First-principles data

zirconium diffusion along the Σ5 (210)[001] symmetric tilt grain boundary in fcc rhodium | DFT (PBEsol) (remark: the same calculation in r2SCAN missed its lab check) | energy of the segregated solute minus that at its most stable site in bulk Rh: -0.73 eV